Calculated properties

crystal	symmetry	method	formation energy from the elements [eV per atom]
Pd4Au3Zn2	#12	r²SCAN	-0.3
TiRh2Pt	#123	r²SCAN	-0.8
CsKEu2I6	#38	r2SCAN+rVV10	-1.8
Ba2Eu2BiAsO	#107	r2SCAN+rVV10	-1.9
CaC18	#189	r2SCAN+rVV10	0.0
Y2Rh5CuB2	#127	r²SCAN	-0.7
KPuTe4	#125	r2SCAN+rVV10	-1.0
Nd2MgFeO6	#14	r2SCAN+U	-2.9
FeCo3Sb12	#148	r²SCAN	-0.1
Pd2AuAs	#63	r²SCAN	-0.2
SrAg4P2	#166	r²SCAN	-0.3
AgNpO2(SeO3)	#2	r2SCAN+U	-1.8
Ba3Cu2O4Cl2	#51	r²SCAN	-2.2
Ca3Rh2Zn	R-3c	r²SCAN	-0.4
Cs2ScInBr6	#148	r2SCAN+rVV10	-1.8
Cs2Rb4BiSb	P-6m2	r2SCAN+rVV10	-0.5